Calculated properties

## intermetallic Nb$_{2}$Ta$_{2}$VAl (C2/m, no. 12)
WC results
remark: doubtful: it includes the strain energy of another functional's geometry
E$_{mix}$ (ref. Nb$_{2}$V$_{3}$Al and Nb$_{2}$Ta$_{3}$Al, both R$\bar{3}$m): -6.625 meV per atom

## Sr$_{10}$Si$_{10}$O (C2/m, no. 12), calcium-on-strontium substitution (Ca$_{\mathrm{Sr}}$) (14-fold site), substituted fraction x = 1/20
rMS-RPBEl results
remark: doubtful: it includes the strain energy of another functional's geometry
substitution energy E$_{sub}$: -0.45 eV